First-principles data

With DFT (PBEsol), we obtain for monoclinic Zr6B2CS3 in C2/m a θ_D from elastic constants of 550.3 K.

Calculations on orthorhombic PtAu in Pmmn with HSE06 hybrid DFT yield a θ_D from elastic constants of 188.2 K.

With HSE06 hybrid DFT, we obtain for YScAlN3 in Cm a θ_D from elastic constants of 700.2 K.

With DFT (PBEsol), we obtain for monoclinic TiSiGe in Pm a θ_D from elastic constants of 565.0 K.

Calculations on ScAsO4 in Cmcm with GAM yield a θ_D from elastic constants of 499.0 K.

Calculations on monoclinic InGa3P3As in Pm with HSE06 hybrid DFT yield a θ_D from elastic constants of 377.6 K.

Calculations on orthorhombic ordered SrSe0.25Te0.75 in Cmmm with PET-OMAD-S (machine-learned potential) yield a θ_D from elastic constants of 217.0 K.

Calculations on hexagonal EuHg3 in P63/mmc with DFT (PBEsol) (remark: not the ground state) yield a θ_D from elastic constants of 115.1 K.

With SevenNet-l3i5 (machine-learned potential), we obtain for Sr2SbAsO6 in C2/m a θ_D from elastic constants of 414.1 K.

With PET-MAD-S 1.6 (machine-learned potential), we obtain for tetragonal Cs2AgBiI5Br in I4mm a θ_D from elastic constants of 121.3 K.

With HSE06 hybrid DFT, we obtain for orthorhombic Ba6Au3SbAs2 in Immm a θ_D from elastic constants of 179.0 K.

With r2SCAN meta-GGA, we obtain for tetragonal TiRh2Ge in I4/mmm a θ_D from elastic constants of 394.8 K.

Calculations on rhombohedral ordered MgSe0.75S0.25 in R3m with DFT (PBEsol) yield a θ_D from elastic constants of 190.3 K.

Calculations on monoclinic Au3Ag4In2 in C2/m with DFT (PBEsol) yield a θ_D from elastic constants of 185.4 K.

With MACE-MPA-0 (machine-learned potential), we obtain for monoclinic MnPt2Pd6 in C2/m (remark: not the ground state) a θ_D from elastic constants of 285.6 K.

Calculations on orthorhombic La3Pt3InGa2 in Amm2 with MACE-MPA-0 (machine-learned potential) yield a θ_D from elastic constants of 219.8 K.